Calculated properties

compound; case; theory; remark; core-level Hf 4f7/2 binding-energy shift (relative to the substrate's own line) [eV]
clean (-111)-oriented monoclinic HfO2 surface; "surface Hf atom (bonded to 6 O, and to N of the adsorbate; 1.3 Å below the adsorbate-free surface's top heavy atom) beside intact adsorbed pyridine, surface concentration Γ = 0.76 nm⁻²"; HSE06 ΔSCF on r²SCAN+rVV10 geometries; "its lab check passed, but had no case like this; less sure for a transition metal in a compound"; 0.05